First-principles data

Crystal	Space group	System	Functional	Remark	¹³⁹La Fermi contact hyperfine coupling [MHz]	Anisotropic ¹³⁹La hyperfine coupling constant b (A∥ = a + 2b) [MHz]
hexagonal La2O3	P-3m1	Si on La's site next to interstitial O, charge +2, spin 1/2, about Cs symmetry, nucleus: La with 7 O at 2.33 to 2.69 Å, 3.55 Å from the atom with the most spin	HSE06	the isotropic part lacks core polarization	23.6	10.9
HfO2	Pca21	La on Hf's site, charge +2, spin 3/2, about C1 symmetry, nucleus: La with 8 O at 2.28 to 2.95 Å, part of the defect, 4.67 Å from the atom with the most spin	PBEsol on HSE06 geometries	a lower, rearranged state exists; the ground state is unsure; the defect's images may have set the spin's place; the electron may be partly the host's own; the isotropic part lacks core polarization	26.4	14.8
monoclinic ZrO2	P21/c	Ga on Zr's site next to La on Zr's site, charge -1, spin 1/2, about C1 symmetry, nucleus: La with 7 O at 2.24 to 2.52 Å, part of the defect, 4.44 Å from the atom with the most spin	DD-PBE0 on HSE06 geometries	this charge is never the stable one; the isotropic part lacks core polarization	86.4	21.4
zircon-type ZrSiO4	-	La dopant on a Zr site adjacent to a La dopant on a Zr site, charge +2, spin 2, about C2 symmetry, nucleus: La with 8 O at 2.30 to 2.73 Å, part of the defect, 4.85 Å from the atom with the most spin, mean of 2 alike	PBEsol on HSE06 geometries	the defect's images may have set the spin's place; the isotropic part lacks core polarization	0.91	-4.51